Computed values

At the HSE06 on r2SCAN geometries level, an O atom (bonded to 1 In and 2 Zn; 1.66 Å from the defect) at an O vacancy (charge +2; the missing O was bonded to 1 In, 1 Ga and 1 Zn; nearest metals In at 1.7 Å, Zn at 2.1 Å, Zn at 3.0 Å, Ga at 3.1 Å and Ga at 3.4 Å) in amorphous InGaZnO4 (remark: such values missed their lab check; a learned potential made the glass; includes a lasting rearrangement of the glass) shows a quadrupole coupling C_Q of ¹⁷O of -6.00 MHz. According to r2SCAN+rVV10, a Ge dangling bond (O_3≡Ge•) near the nitrided GeO2/Ge(001) interface (5.1 Å into the amorphous GeO2 from interface 1, total charge 0, reaction: Ge• + H2 → Ge-H + H) (remark: one path at one site in one model; not checked against measurements) has an energy of the initial state relative to the neutral dangling bond alone and H2 in the gas of -0.04 eV and a reaction energy from separated reactants to separated products of 1.05 eV. At the B2GP-PLYP-D3(BJ)//ωB97X-D3(BJ) level, FeCl(CO)2 → Fe(CO)2 + Cl (gas phase) (remark: not checked against measurements; the double hybrid and the other functionals disagree; a ground state's spin is unsure; spin-contaminated) shows a bond dissociation energy at 0 K of 3.44 eV. According to r2SCAN ΔSCF on r2SCAN+rVV10 geometries, a Mo atom (in Cl4Mo; bonded to 4 Cl, and to O of the surface) of the adsorbed product of the step O-H* + MoCl5 → O-MoCl4* + HCl on hydroxylated α-Al2O3(0001), with 15.3 bridging OH per nm² (coverage 0.73 per nm²) (remark: its lab check passed, but had no case like this; its calibration, in a metal, may not carry over; the product may have lower forms; less sure, as electrons probably drifted into a level that the hole pulls down; about the mean of a spin-split line; functionals disagree widely; less sure for a transition metal in a compound) has a core-level Mo 3d5/2 binding energy (from the vacuum level of the adsorbate-free surface, calibrated to one measured line) of 235.99 eV. At the scalar-relativistic r2SCAN level, an isolated neutral Be–Ba atom pair (screened-to-unscreened ratio of the internuclear potential, for the lowest state found) (remark: not checked against measurements) shows a screening function (0.4 Å apart) of 0.113, a screening function (0.45 Å apart) of 0.0947, a screening function (0.5 Å apart) of 0.0799, a screening function (0.6 Å apart) of 0.0569, a screening function (0.7 Å apart) of 0.0412 and a screening function (0.8 Å apart) of 0.0307. At the PBE0-D3(BJ) level, gaseous GaBr2 shows a Ga-Br distance (centre to ligand) of 2.308 Å, an intrinsic atomic orbital charge on the central Ga of 0.43 e and a Bader charge on the central Ga of 0.96 e. At the r2SCAN-D4//ωB97X-D3(BJ) level, gaseous Ir(O)H (name: hydridooxoiridium) (remark: not checked against measurements) shows a vertical ionization energy of 9.36 eV, an adiabatic ionization energy of 9.34 eV, a vertical electron affinity of 1.75 eV, an adiabatic electron affinity of 1.98 eV and an anion vertical detachment energy of 2.18 eV. According to r2SCAN+rVV10, the reaction HfCl4 → HfCl3* + Cl* at a full inhibitor layer of aniline (bound by aniline → C6H6N* + ½ H2; 3.9 per nm²) on clean (100) surface of copper (simulation cell cross-section 1.01 nm²) (remark: not checked against measurements; the inhibitors move aside, over an unknown barrier) has a reaction energy (from the separated reactants to the adsorbed products) of -0.55 eV. According to LDA, In-substituted wurtzite GaN (33.3% cation-site substitution) ((0001) film, in-plane biaxial strain -3%, a single quasi-random Ga32In16N48 configuration, best (lowest) unconstrained path found for reversing P in 48 f.u.) (remark: not checked against measurements) has a switching barrier of 122.8 meV per formula unit. According to HISS, O-vacancy defect near the interface between SiO2 and GaN(1-100) (distance to interface 2 = 4.3 Å, in a-SiO2, Si coordination number 2) (remark: one site in one model; not converged with the cell's size; the same calculation in HSE06 missed its lab check) has an effective correlation energy U (charge +1) of -1.00 eV. According to r²SCAN, the symmetrical tilt grain boundary (20-23)[1-210] in hcp zirconium (remark: r2SCAN puts another bulk phase lower; may depend on the cell's size) has a radius of the largest interstitial hole, to the nearest nucleus of 2.29 Å. According to r2SCAN ΔSCF on HSE06 geometries, an O atom (bonded to 2 Si at 1.64 Å with an angle of 130°; 3.6 Å from the defect's centre; 1.2 Å into the amorphous SiO2 from the interface) at a Si dangling bond (backed by three Si, a model of the Pb1 centre) (charge 0; spin moment 1 μB; 0.8 Å into the Si from the interface) in a stack of model 4 of the SiO2/Si(001) interface (remark: atoms' shifts narrowly missed their lab check; one small model of the interface; the mean of any spin-split line) has a core-level O 1s binding-energy shift (relative to the same atom without the defect) of -0.02 eV. According to scalar-relativistic ωB97M-V, an isolated neutral Ga–Hf atom pair (vs. E_cm, classical scattering on the repulsive part of V(r), lowest state found) (remark: not checked against measurements) has a momentum-transfer cross section (at 100 eV) of 4.49 Å², a momentum-transfer cross section (at 300 eV) of 2.85 Å², a momentum-transfer cross section (at 1000 eV) of 1.62 Å² and a momentum-transfer cross section (at 3000 eV) of 0.912 Å². At the r2SCAN+rVV10 level, HfCl4 adsorbed on the bare (0001) facet of Ru (adsorbed as the whole molecule, 0.99 per square nanometre) shows a net Bader charge on the adsorbate of -0.32 e and a work function change on adsorption of 0.16 eV. According to r2SCAN-D4//ωB97X-D3(BJ), the gas-phase dissociative ionization e⁻ + SiH(NHMe) → SiH⁺ + NHMe + 2 e⁻ (remark: not checked against measurements) has a thermochemical threshold energy at 0 K of 12.32 eV. According to rev-vdW-DF2, the elementary step SiH2I2* → SiHI2* + H* on the Si-terminated (011) surface of MnP-type RhSi (axes b < a < c) (remark: it probably has a faster way to split; the saddle is mainly another motion than the bond's breaking) has a Si-H distance in the transition state (breaking bond) of 1.56 Å, a magnitude of the transition state's imaginary frequency (rigid slab) of 51 cm-1, a net Bader charge on the adsorbate in the transition state of 0.06 e and a zero-point correction to the forward barrier of -0.01 eV.